{"compound": "OSiO adsorbed on the Ir (211) facet", "method": "rev-vdW-DF2", "shortest bond from adsorbate O to surface Ir [Å]": 2.17, "shortest bond from adsorbate Si to surface Ir [Å]": 2.39, "longest O-Si bond length within the adsorbate [Å]": 1.67}